DFT results

| formula | space group | method | result |
|---|---|---|---|
| GaAu$_{5}$Cu$_{4}$ | P4/mmm | r2SCAN meta-GGA | computed band gap in the presence of spin-orbit coupling 0.00 eV |
| Ga$_{2}$Y$_{4}$O$_{9}$ | P2$_{1}$/c | r2SCAN meta-GGA | hole effective mass at 13° from the normal to the bc plane 0.77 m0; valence-band hole effective mass at an angle of 13° to c 4.1 m0; hole effective mass along [010] 7.8 m0 |
| Ga$_{3}$ZnCa$_{2}$ | Cm | r2SCAN meta-GGA | Ca 3d projected DOS at the Fermi level (states/eV per Ca atom) 0.29; Zn 3d projected DOS at the Fermi level (states/eV per Zn atom) 0.011; Ga 4s projected DOS at the Fermi level (states/eV per Ga atom) 0.031; Ga 4p projected DOS at the Fermi level (states/eV per Ga atom) 0.32 |
| Sn$_{2}$AgMg | P4/mmm | r2SCAN meta-GGA | real part of the dielectric function at 633 nm -17; imaginary permittivity ε″ at 633 nm 24 |
| BiAu | Fm-3m | r2SCAN+rVV10 | ratio of absorption cross-section to particle volume for a small sphere suspended in water at wavelengths of 400 to 700 nm 7.1 μm²/μm³; ratio of absorption cross-section to particle volume for a small sphere suspended in water at wavelengths of 700 to 1350 nm 2.4 μm²/μm³ |
| Ga$_{2}$BaSiS$_{6}$ | P1 | r2SCAN meta-GGA | energy separation between the two highest valence bands 0.13 eV |
| CuPtLaCa | F-43m | r2SCAN meta-GGA | bare Drude plasma energy 4.69 eV; lowest volume plasmon energy E$_{p}$ 10.34 eV; solar-weighted absorptance of an optically thick sample 44 %; luminous transmittance of a 10 nm thick film 28 %; mean imaginary part of the interband dielectric function from 800 to 2500 nm 24 |
| Cu$_{2}$Ba$_{2}$TeSeF$_{2}$ | P4mm | r2SCAN shifted to the HSE06 gap | long-wavelength limit of the optical refractive index n$_{∞}$ 2.38; ε$_{∞}$ 5.68; n at 589 nm 2.56; long-wavelength Δn 0.156; double refraction for 589 nm light 0.237; direct absorption onset at α = 1 μm⁻¹ 2.72 eV |